Simulation summary

Crystal & Space group & Functional & Formation energy [eV per atom] \\
\hline
BaCuO & I4/mmm, no. 139 & GGA-PBE & -1.17 \\